clean Cu(111) compared with amorphous SiO2 with an OH density of 4.1 nm⁻², initial uptake of HfCl4 after the inhibitor trimethoxy(phenyl)silane (100 Pa; a full layer wherever it stays), precursor gas at 10 Pa / transition-state theory on rev-vdW-DF2//r²SCAN+rVV10 (no better than guessing on published processes) (remark: this method missed its lab check on sticking probabilities; first steps on ideal surfaces, not a film's selectivity; one patch of a glass that a learned potential made; the limits are for a further step that takes 1 s or no time; the slab has a lower form; this approach missed its lab check on selectivity) / lower limit of log10 of the uptake-rate ratio Cu(111)/SiO2 at 150 °C: -8.7 / lower limit of log10 of the uptake-rate ratio Cu(111)/SiO2 at 250 °C: -9.8 / lower limit of log10 of the uptake-rate ratio Cu(111)/SiO2 at 350 °C: -10.1 / maximum log10 ratio of uptake rates, Cu(111) over SiO2, at 150 °C (upper bound): 0.1 / maximum log10 ratio of uptake rates, Cu(111) over SiO2, at 250 °C (upper bound): 0.4 / maximum log10 ratio of uptake rates, Cu(111) over SiO2, at 350 °C (upper bound): 0.9